First-principles data

At the HISS level, CoPt7 (space group Fm-3m) (remark: doubtful) shows a Poisson's ratio ν_H in the Hill approximation of 0.320, a speed of sound (longitudinal, polycrystalline) of 4.519 km/s, a transverse wave speed c_T in a polycrystalline solid of 2.325 km/s and a Debye temperature derived from elastic moduli of 315.4 K. At the GGA-PBEsol level, Ir7Sb (space group Fm-3m) shows a Poisson's ratio ν_H in the Hill approximation of 0.281, a speed of sound (longitudinal, polycrystalline) of 5.232 km/s, a transverse wave speed c_T in a polycrystalline solid of 2.888 km/s and a Debye temperature derived from elastic moduli of 391.1 K. According to LDA, Cu₃Pt₂Co (space group Pmmm) has a Poisson's ratio ν_H in the Hill approximation of 0.339, a speed of sound (longitudinal, polycrystalline) of 4.890 km/s, a transverse wave speed c_T in a polycrystalline solid of 2.414 km/s and a Debye temperature derived from elastic moduli of 350.6 K. According to GGA-PBEsol, NiVSi (space group P6̄2m) (remark: not the ground state) has a Poisson's ratio ν_H in the Hill approximation of 0.266, a speed of sound (longitudinal, polycrystalline) of 7.562 km/s, a transverse wave speed c_T in a polycrystalline solid of 4.273 km/s and a Debye temperature derived from elastic moduli of 619.9 K. At the r²SCAN level, In₃Mg (space group Pm3̄m) shows a Poisson's ratio ν_H in the Hill approximation of 0.428, a speed of sound (longitudinal, polycrystalline) of 2.936 km/s, a transverse wave speed c_T in a polycrystalline solid of 1.044 km/s and a Debye temperature derived from elastic moduli of 121.9 K. According to GGA-PBEsol, Co₃BSn (space group Pm3̄m) has a Poisson's ratio ν_H in the Hill approximation of 0.304, a speed of sound (longitudinal, polycrystalline) of 6.196 km/s, a transverse wave speed c_T in a polycrystalline solid of 3.286 km/s and a Debye temperature derived from elastic moduli of 489.5 K. According to GGA-PBEsol, RuNi3 (space group Pm-3m) has a Poisson's ratio ν_H in the Hill approximation of 0.315, a speed of sound (longitudinal, polycrystalline) of 6.260 km/s, a transverse wave speed c_T in a polycrystalline solid of 3.252 km/s and a Debye temperature derived from elastic moduli of 485.1 K. According to HSE, SnCoMnHf (space group F4̄3m) has a Poisson's ratio ν_H in the Hill approximation of 0.223, a speed of sound (longitudinal, polycrystalline) of 5.571 km/s, a transverse wave speed c_T in a polycrystalline solid of 3.327 km/s and a Debye temperature derived from elastic moduli of 446.4 K. At the r²SCAN level, CdCu₄Ti (space group F4̄3m) (on the lattice of ZrCu4Cd) shows a Poisson's ratio ν_H in the Hill approximation of 0.282, a speed of sound (longitudinal, polycrystalline) of 4.773 km/s, a transverse wave speed c_T in a polycrystalline solid of 2.631 km/s and a Debye temperature derived from elastic moduli of 359.8 K. According to GGA-PBEsol, ZnCu₂Fe (space group P4/mmm) (remark: doubtful) has a Poisson's ratio ν_H in the Hill approximation of 0.314, a speed of sound (longitudinal, polycrystalline) of 5.245 km/s, a transverse wave speed c_T in a polycrystalline solid of 2.730 km/s and a Debye temperature derived from elastic moduli of 399.9 K. At the r²SCAN level, Fe₂LiB₂ (space group I4/mmm) shows a Poisson's ratio ν_H in the Hill approximation of 0.346. At the GGA-PBEsol level, Ta3Ni (space group Pm-3n) (on the lattice of Ta3Ru) shows a Poisson's ratio ν_H in the Hill approximation of 0.288, a speed of sound (longitudinal, polycrystalline) of 4.515 km/s, a transverse wave speed c_T in a polycrystalline solid of 2.466 km/s and a Debye temperature derived from elastic moduli of 320.5 K. At the HSE level, Sc4NO3 (space group Pm-3m) shows a Poisson's ratio ν_H in the Hill approximation of 0.220, a speed of sound (longitudinal, polycrystalline) of 9.202 km/s, a transverse wave speed c_T in a polycrystalline solid of 5.511 km/s and a Debye temperature derived from elastic moduli of 817.5 K. According to r²SCAN, Cu₄RuTa (space group F4̄3m) has a Poisson's ratio ν_H in the Hill approximation of 0.336, a speed of sound (longitudinal, polycrystalline) of 5.290 km/s, a transverse wave speed c_T in a polycrystalline solid of 2.630 km/s and a Debye temperature derived from elastic moduli of 378.2 K. At the GGA-PBEsol level, SnZn₃S₄ (space group Pm3̄m) shows a Poisson's ratio ν_H in the Hill approximation of 0.296, a speed of sound (longitudinal, polycrystalline) of 5.149 km/s, a transverse wave speed c_T in a polycrystalline solid of 2.772 km/s and a Debye temperature derived from elastic moduli of 353.6 K. At the HSE level, ZnCr₄Mo (space group F4̄3m) shows a Poisson's ratio ν_H in the Hill approximation of 0.304, a speed of sound (longitudinal, polycrystalline) of 6.935 km/s, a transverse wave speed c_T in a polycrystalline solid of 3.680 km/s and a Debye temperature derived from elastic moduli of 529.3 K. According to GGA-PBEsol, Cu₄CoNb (space group F4̄3m) has a Poisson's ratio ν_H in the Hill approximation of 0.327, a speed of sound (longitudinal, polycrystalline) of 5.717 km/s, a transverse wave speed c_T in a polycrystalline solid of 2.897 km/s and a Debye temperature derived from elastic moduli of 420.9 K. At the GGA-PBEsol level, K2CdZnF6 (space group Fm-3m) shows a Poisson's ratio ν_H in the Hill approximation of 0.336, a speed of sound (longitudinal, polycrystalline) of 5.096 km/s, a transverse wave speed c_T in a polycrystalline solid of 2.531 km/s and a Debye temperature derived from elastic moduli of 343.4 K. At the LDA level, rock-salt hafnium(IV) carbide shows a Poisson's ratio ν_H in the Hill approximation of 0.200, a speed of sound (longitudinal, polycrystalline) of 6.374 km/s, a transverse wave speed c_T in a polycrystalline solid of 3.902 km/s and a Debye temperature derived from elastic moduli of 560.3 K. Experimentally, it has a Poisson's ratio of 0.18 (298 K) and a Debye temperature of 552 K (NaCl type, from elastic constants). At the HSE level, AlNiMnNb (space group F4̄3m) shows a Poisson's ratio ν_H in the Hill approximation of 0.325, a speed of sound (longitudinal, polycrystalline) of 6.451 km/s, a transverse wave speed c_T in a polycrystalline solid of 3.282 km/s and a Debye temperature derived from elastic moduli of 464.2 K. At the optB88-vdW level, Sc4Po3Te (space group Pm-3m) shows a Poisson's ratio ν_H in the Hill approximation of 0.325, a speed of sound (longitudinal, polycrystalline) of 3.541 km/s, a transverse wave speed c_T in a polycrystalline solid of 1.804 km/s and a Debye temperature derived from elastic moduli of 198.9 K. At the GGA-PBEsol level, TiTaNbCo (space group F-43m) shows a Poisson's ratio ν_H in the Hill approximation of 0.331, a speed of sound (longitudinal, polycrystalline) of 5.190 km/s, a transverse wave speed c_T in a polycrystalline solid of 2.610 km/s and a Debye temperature derived from elastic moduli of 353.7 K. According to r²SCAN, Al₆Mn₂LuLa (space group Fm3̄m) has a Poisson's ratio ν_H in the Hill approximation of 0.270, a speed of sound (longitudinal, polycrystalline) of 5.558 km/s, a transverse wave speed c_T in a polycrystalline solid of 3.119 km/s and a Debye temperature derived from elastic moduli of 388.9 K. According to GGA-PBEsol, Cu₅La (space group F4̄3m) has a Poisson's ratio ν_H in the Hill approximation of 0.371, a speed of sound (longitudinal, polycrystalline) of 4.285 km/s, a transverse wave speed c_T in a polycrystalline solid of 1.941 km/s and a Debye temperature derived from elastic moduli of 265.4 K. When Cu5La (Haucke compound, P6/mmm) is measured, the Debye temperature is 258.9 K (polycrystal, calorimetric, low-temperature calorimetry). At the HSE level, Lu6Ga2N (space group Fm-3m) shows a Poisson's ratio ν_H in the Hill approximation of 0.239, a speed of sound (longitudinal, polycrystalline) of 3.594 km/s, a transverse wave speed c_T in a polycrystalline solid of 2.103 km/s and a Debye temperature derived from elastic moduli of 246.5 K. At the GGA-PBEsol level, ScSeO (space group P1̄) shows a Poisson's ratio ν_H in the Hill approximation of 0.157, a transverse wave speed c_T in a polycrystalline solid of 2.686 km/s and a Debye temperature derived from elastic moduli of 343.5 K. At the GGA-PBEsol level, Pd7Tl (space group Fm-3m) shows a Poisson's ratio ν_H in the Hill approximation of 0.378, a speed of sound (longitudinal, polycrystalline) of 4.398 km/s, a transverse wave speed c_T in a polycrystalline solid of 1.951 km/s and a Debye temperature derived from elastic moduli of 264.0 K. At the GGA-PBEsol level, Ni₃ZnS₄ (space group P4̄3m) shows a Poisson's ratio ν_H in the Hill approximation of 0.299, a speed of sound (longitudinal, polycrystalline) of 4.175 km/s, a transverse wave speed c_T in a polycrystalline solid of 2.236 km/s and a Debye temperature derived from elastic moduli of 296.5 K. According to GGA-PBEsol, Rb2NbCl6 (space group Fm-3m) has a Poisson's ratio ν_H in the Hill approximation of 0.274, a speed of sound (longitudinal, polycrystalline) of 2.727 km/s, a transverse wave speed c_T in a polycrystalline solid of 1.521 km/s and a Debye temperature derived from elastic moduli of 167.6 K. According to HSE, Lu₂CaO₄ (space group Fd3̄m) has a Poisson's ratio ν_H in the Hill approximation of 0.315, a speed of sound (longitudinal, polycrystalline) of 5.281 km/s, a transverse wave speed c_T in a polycrystalline solid of 2.747 km/s and a Debye temperature derived from elastic moduli of 370.5 K. According to r²SCAN, LiVPtHg (space group F-43m) (on the lattice of LiVPtZn) has a Poisson's ratio ν_H in the Hill approximation of 0.415. At the r²SCAN level, PbIrNb (space group F4̄3m) shows a Poisson's ratio ν_H in the Hill approximation of 0.343, a speed of sound (longitudinal, polycrystalline) of 4.384 km/s, a transverse wave speed c_T in a polycrystalline solid of 2.141 km/s and a Debye temperature derived from elastic moduli of 260.7 K.